Computed values

Formula & Symmetry & Method & Result \\
\hline
ZrMoGe$_{4}$ & Cmmm, No. 65 & LAK & D(E) averaged from about 0.2 eV below to about 0.2 eV above E$_{F}$ 0.364 states/eV per atom \\
NiIr7 & Fm-3m & PBEsol & D(E) averaged from about 0.2 eV below to about 0.2 eV above E$_{F}$ 1.095 states/eV per atom; degree of spin polarisation around E$_{F}$ 1.62 %; Voigt–Reuss–Hill shear modulus 206.9 GPa; isotropic Young's modulus in the Voigt–Reuss–Hill (VRH) scheme 521.3 GPa; elastic stiffness constant C$_{11}$ 568.2 GPa; elastic stiffness constant C$_{12}$ 257.7 GPa \\